Simulation summary

1. low-density amorphous structure of InGaZnO₄ at 5.53 grams per cubic centimetre, Zn atom (bonded to 4 O; 3.84 Å from the defect) at interstitial H (charge -1; as H on metal; nearest metals Ga at 1.7 Å, Zn at 1.8 Å, Zn at 2.1 Å, Zn at 3.3 Å and Ga at 3.7 Å): HSE06 on r²SCAN geometries (remark: such values missed their lab check; a learned potential made the glass; usually not the lowest form at this charge; includes a lasting rearrangement of the glass) zinc-67 quadrupolar coupling C_Q -27.8 MHz
2. Pca2_1 Hf₀.₅Zr₀.₅O₂ (111) slab in vacuum (2 cation layers), polar axis c, Hf and Zr in alternate planes, 1×2 cell, with 1 × (O²⁻ added on the positive face and O²⁻ taken off on the negative face) per 91 Å² cell: one-shot HSE06 on r²SCAN+rVV10 orbitals and geometries (remark: not checked against measurements) parent bulk phase energy with the monoclinic (P21/c) bulk set to zero 66.1 meV per cation
3. monoclinic HfO2 [P21/c], interstitial B, net spin 1 μB at charge -2 and 0 μB at charge -3, in a metastable form at charge -3: r2SCAN (remark: one charge is never the lowest (negative U); the host also self-traps holes; such values missed their lab check) luminescence band width at 0 K for capture of a hole by the defect with charge -3 0.48 eV
4. gaseous Co(OSi(OH)3)Cp: ωB97X-D3(BJ) dipole moment μ 2.22 D
5. aqueous ligand substitution [Ti(OH)₄(H₂O)₂] + H₄SiO₄ → [Ti(H₃SiO₄)(OH)₃(H₂O)₂] + H₂O, ligand, in any protonation state: silicate: LC-ωPBE-D3(BJ)/SMD//B3LYP-D4 with no outer waters (remark: not checked against measurements, and ωB97M-V/SMD's mean absolute error on binding constants is 8.1 log units) logarithm of the equilibrium constant (log_10 K) at 25 °C 4.0
6. Al(CH₃)F* → AlF* + CH₃* on Mo(110): rev-vdW-DF2 (remark: this method puts whole depositions too far uphill) energy change of the surface reaction, each species adsorbed on its own -0.63 eV
7. wurtzite-phase ZnO in which selenium occupies 2.08% of the anion positions, stress-free, Zn48O47Se cell: PBEsol (remark: not checked against measurements; the gap is narrow, which makes responses unsure) clamped static relative permittivity perpendicular to the c axis 10.26, εzz (static, z ∥ c) at constant strain 11.15
8. the reaction SiHCl3* → SiCl3* + H* on Si-terminated C49-TiSi2(021) (axes a < c < b): RPBE//rev-vdW-DF2 transition-state level on the energy profile, with the gas-phase reactant as zero 0.70 eV
9. wurtzite GaN [P63mc], Ni on Ga's site: r²SCAN with HSE06 band edges (remark: this method missed its lab check on levels) ZPL (h⁺ capture at q = -1) 2.12 eV, relaxation energy E_rel (hole capture, initial charge -1) 0.39 eV, mean phonon energy Eph for capture of a hole by the -1 charge state 68 meV, lower bound to the Huang-Rhys S factor for hole capture at a centre in charge state -1 5.8, classical activation energy for non-radiative capture of a hole by the defect with charge -1 1.88 eV, luminescence band width at 300 K for capture of a hole by the defect with charge -1 0.42 eV
10. isolated neutral Sc–Rh atom pair, lowest electronic state found, head-on collision, by centre-of-mass energy: scalar-relativistic Hartree-Fock (remark: not checked against measurements) r_min at 3 eV 1.704 angstrom, r_min at 10 eV 1.467 angstrom, r_min at 30 eV 1.261 angstrom, r_min at 100 eV 1.017 angstrom, r_min at 300 eV 0.803 angstrom, r_min at 1000 eV 0.588 angstrom
11. MeOH adsorbed on Si(111), with one Cl on each top Si atom, coverage 0.87 per nm², intact: rev-vdW-DF2//r²SCAN+rVV10 (remark: not checked against measurements) adsorption energy (negative if bound) -0.18 eV
12. SiF(NH₂)⁺ + F + 2e⁻ channel in electron ionization of gaseous SiF₂(NH₂): PBE0-D3(BJ)//ωB97X-D3(BJ) (remark: not checked against measurements) 0 K thermochemical threshold energy 13.72 eV